First-principles data

yttrium oxyfluoride [Pnma], S_F by r²SCAN with HSE06 band edges (remark: further charges may be stable) => emission FWHM at 300 K for electron capture in charge state 0 0.76 eV
monoclinic lanthanum dititanate, La_Ti, Wyck. 2a, frac. coords. 0.47 0.09 0.38 by r²SCAN with HSE06 band edges (remark: further charges may be stable) => emission FWHM at 300 K for electron capture in charge state 0 0.79 eV
half-Heusler BiCoZr, Vac_Zr by r²SCAN with HSE06 band edges (remark: further charges may be stable) => emission FWHM at 300 K for electron capture in charge state 0 0.21 eV
Ga2SbP [I-42d], interstitial P by r²SCAN with HSE06 band edges => emission FWHM at 300 K for electron capture in charge state 0 0.28 eV
As7Ga8Sb [F-43m], As_Ga, 16e (0.13, 0.13, 0.13) by HSE06 hybrid DFT (remark: further charges may be stable) => emission FWHM at 300 K for electron capture in charge state +2 0.24 eV
Ba2SSe [R-3m], Vac_Se by r²SCAN+rVV10 with HSE06 band edges (remark: further charges may be stable) => full width at half maximum of the emission band at 300 K for hole capture at charge +1 0.43 eV
BaHf2O5 [C2/m], Hf_i by r²SCAN with HSE06 band edges (remark: further charges may be stable) => full width at half maximum of the emission band at 300 K for hole capture at charge +3 0.74 eV
Al3GaP4 [P-43m], P_Ga by HSE06 hybrid DFT => full width at half maximum of the emission band at 300 K for hole capture at charge +1 0.30 eV
CsH3Mg [R-3m], Vac_H, Wyckoff site 18h, x = 0.14, y = 0.86, z = 0.56 by r²SCAN with HSE06 band edges (remark: further charges may be stable) => full width at half maximum of the emission band at 300 K for hole capture at charge 0 0.69 eV
orthorhombic yttrium trifluoride, Vac_F, Wyckoff 8d, x = 0.17, y = 0.56, z = 0.88 by HSE06 hybrid DFT (remark: further charges may be stable) => full width at half maximum of the emission band at 300 K for hole capture at charge 0 0.78 eV
tetragonal diarsenic pentoxide, C_O, on the 8b lattice site at 0.02, 0.76, 0.67 by r²SCAN with HSE06 band edges (remark: further charges may be stable) => full width at half maximum of the emission band at 300 K for hole capture at charge -2 0.57 eV
Al7GaO12 [R-3], Vac_Ga by HSE06 hybrid DFT (remark: further charges may be stable) => emission FWHM at 300 K for electron capture in charge state -2 0.86 eV